Computed values

compound  space group  case  functional  result
tetragonal CrPd2Pt  I-4m2  -  r²SCAN  g(E_F) 0.88 per eV per atom
Ni3Cu2Ge  Cmmm  -  r²SCAN  avg. Bader vol. (Ni) 11.0 Å3; avg. Bader vol. (Cu) 10.7 Å3; avg. Bader vol. (Ge) 12.7 Å3
Sr2Ca3As3  P63/mcm  -  r2SCAN+rVV10  g(E_F) 0.091 per eV per atom
Mg6RhAu2  P-3m1  -  r²SCAN  avg. Bader vol. (Mg) 7.0 Å3; avg. Bader vol. (Rh) 29.8 Å3; avg. Bader vol. (Au) 44.4 Å3
triclinic AgBrGaI3  P1  -  r2SCAN+SOC  VB spin splitting 7 meV; valence-band spin-splitting coefficient α 0.19 eV Å; spin splitting Δ_CB 15 meV; spin-splitting coefficient α_CB 0.20 eV Å
orthorhombic EuO6Ta2  Pnma  -  HSE06  computed VBM–CBM gap 0.9 eV
monoclinic Ge2PS3Y6  C2/m  -  r²SCAN  mean imaginary part of the interband dielectric function from 800 to 2500 nm 6.1
monoclinic GeLa4PS2  P2/m  -  r2SCAN+rVV10  intraband plasma frequency 3.27 eV; root-mean-square Fermi velocity 6.42 ×10⁵ m/s; product of resistivity and mean free path 29.5 ×10⁻¹⁶ Ω m²; minimum unscreened plasma frequency 3.25 eV; largest principal value of ω_p 3.28 eV; electrical resistivity times electron mean free path (ρ·λ) for transport along the best axis 29.1 ×10⁻¹⁶ Ω m²
tetragonal MgTaZn2  P4/mmm  -  r²SCAN  interband ε_2 at 0.5 eV 53; interband ε_2 at 0.75 eV 40; interband ε_2 at 1 eV 34; interband ε_2 at 1.25 eV 26; interband ε_2 at 1.5 eV 22; interband ε_2 at 2 eV 19
monoclinic MoTa2Te6  Cm  -  r2SCAN+rVV10  ⟨q_Bader⟩(Ta) 1.30 e; ⟨q_Bader⟩(Mo) 0.67 e; ⟨q_Bader⟩(Te) -0.55 e
monoclinic Br12RaSn5  C2/m  -  r2SCAN+rVV10  E_hull 79 meV atom⁻¹; atomization energy per atom 3.08 eV atom⁻¹; D_calc 4.66 g cm⁻³; ΔH_f (incl. SOC) -1.022 eV atom⁻¹
tetragonal CuNiSn2Y  I-4m2  -  r²SCAN  bare intraband plasma frequency ħω_p 5.20 eV; minimum Drude plasma frequency over polarization directions 4.69 eV; lowest volume plasmon energy E_p 14.01 eV; fraction of incident sunlight absorbed by an opaque specimen 46 %; T_lum (film thickness 10 nm) 30 %; hyperbolic bandwidth 0.00 eV
orthorhombic Ba5P9  Fdd2  -  r2SCAN+rVV10  absorption cross section per unit volume of a small sphere in water from 400 to 700 nm 7.4 μm²/μm³; absorption cross section per unit volume of a small sphere in water from 700 to 1350 nm 2.8 μm²/μm³
Na2CeBr6  P-31c  -  r2SCAN+rVV10  nearest-neighbour bond length d(Ce–Br) 2.79 angstrom; nearest-neighbour bond length d(Na–Br) 2.94 angstrom
tetragonal Si3Ta4V  I4/mcm  -  r²SCAN  reflectivity for light of wavelength 450 nm 53 %; reflectivity for light of wavelength 550 nm 54 %; reflectivity for light of wavelength 633 nm 57 %; reflectivity for light of wavelength 650 nm 57 %
monoclinic Ba3Cu2Er2O10Pt  C2/m  -  r2SCAN+U  average spin moment per Cu atom including induced moments 1 Bohr magnetons
BaZr4Te8  R-3m  -  r2SCAN+rVV10  ΔE_f -1.2 eV atom⁻¹
orthorhombic IrMo2Pt  Pmm2  -  r²SCAN  C44 166 GPa; C55 157 GPa; C66 167 GPa
monoclinic HgO8Ru2Tl  C2/m  -  r²SCAN  conduction-band density-of-states effective mass 3.6 m₀; CB effective density of states at 300 K 1.7e+20 cm⁻³; energy offset of the next same-spin conduction band 0.13 eV; valence-band hole effective mass 2.1 m₀; effective hole mass for density of states calculations 3.4 m₀; effective density of states at the valence band edge at 300 K 1.6e+20 cm⁻³
tetragonal AgAuBa4  P4/mmm  -  r²SCAN  nearest-neighbour bond length d(Ba–Au) 3.44 angstrom; nearest-neighbour bond length d(Ba–Ag) 3.52 angstrom
monoclinic Ca2K3O6Rh  C2/m  -  r²SCAN  nearest-neighbour bond length d(Rh–O) 1.96 angstrom; nearest-neighbour bond length d(Ca–O) 2.33 angstrom; nearest-neighbour bond length d(K–O) 2.63 angstrom
SrCu5In  I-4m2  -  r²SCAN  mean atomic volume 16 Å3/atom
tetragonal Al2BeSe4  I-4  -  r²SCAN  K_0 51 GPa
Rb3Ag2SrF9  C2/m  -  r²SCAN  splitting between the top valence band and the next same-spin band 0.14 eV
monoclinic ordered ZrPdSn0.5Ge0.5  Pm  119Sn Mössbauer parameters  r²SCAN  average Mössbauer isomer shift (IS) referenced to CaSnO3 or SnO2 1.56 mm/s
Cs2AmTe3O12  R-3m  -  r²SCAN  splitting between the top valence band and the next same-spin band 0.00 eV
cubic cesium sodium bismuth chloride  Fm-3m  -  r2SCAN+rVV10  highest ν_NQR(Cl) 8.62 MHz
KSbTe2S6  R3  -  r2SCAN+rVV10 shifted to the HSE06 gap  computed absorption onset relative to the band gap 0.08 eV; absorption threshold for vertical transitions at α = 10 μm⁻¹ 2.21 eV; direct optical absorption coefficient α at λ = 589 nm 7.4 per μm; ideal solar conversion efficiency of a 0.5 micron thick PV cell without phonon-assisted absorption 27.2 %
Gd4Cu2O  I4/mmm  -  r²SCAN  ⟨q_Bader⟩(Gd) 1.28 e; ⟨q_Bader⟩(Cu) -1.82 e; ⟨q_Bader⟩(O) -1.47 e
C18H14BrN  P1  -  r2SCAN+rVV10  hole effective mass at 4° from the b axis 5.3 m₀; hole eff. mass (6° from [101]) 8.0 m₀; hole effective mass at 28° from the normal to the bc plane 31 m₀
hexagonal AlGeKO4  P63  -  r²SCAN  3p orbital population per K atom (occupied states) 6.0; DOS-weighted average of E − E_VBM over occupied K 3p states -11.20 eV; 3p orbital population per Al atom (occupied states) 0.7; DOS-weighted average of E − E_VBM over occupied Al 3p states -2.98 eV; 4s orbital population per Ge atom (occupied states) 0.5; DOS-weighted average of E − E_VBM over occupied Ge 4s states -7.04 eV
LaMgNiCd  Cmc21  -  r²SCAN  resistivity–mean free path product along the worst axis 32.6 ×10⁻¹⁶ Ω m²